DFT results

Calculations on TbCuSn2 in P4/nmm with r²SCAN yield a G-modulus of 38 GPa and a Young's modulus E of 97 GPa.
With an optimally tuned hybrid with spin-orbit coupling, we obtain for Mg$_{3}$MoN$_{4}$ (magnesium molybdenum nitride) in Pmn2$_{1}$, no. 31 a calculated band-gap energy of 4.6 eV.